First-principles data

formula  space group  method  result
AlRhSe3  Pnma  r²SCAN  mean atoms-in-molecules (AIM) basin volume for Al 6.5 Å³; mean atoms-in-molecules (AIM) basin volume for Rh 15.8 Å³; mean atoms-in-molecules (AIM) basin volume for Se 31.4 Å³
orthorhombic platinum copper phosphide Pt2Cu2P  Ccc2, No. 37  r²SCAN  mean atoms-in-molecules (AIM) basin volume for Pt 17.7 Å³; mean atoms-in-molecules (AIM) basin volume for Cu 10.9 Å³; mean atoms-in-molecules (AIM) basin volume for P 11.9 Å³
C4H7CdIN2OS2  P21/c  r2SCAN+rVV10  mean atoms-in-molecules (AIM) basin volume for Cd 17.4 Å³; mean atoms-in-molecules (AIM) basin volume for C 8.8 Å³; mean atoms-in-molecules (AIM) basin volume for O 13.7 Å³; mean atoms-in-molecules (AIM) basin volume for N 18.4 Å³; mean atoms-in-molecules (AIM) basin volume for H 5.7 Å³; mean atoms-in-molecules (AIM) basin volume for S 28.1 Å³
rhombohedral europium osmium oxide Eu6OsO12  R-3, No. 148  r²SCAN  mean atoms-in-molecules (AIM) basin volume for Eu 15.3 Å³; mean atoms-in-molecules (AIM) basin volume for Os 10.3 Å³; mean atoms-in-molecules (AIM) basin volume for O 14.1 Å³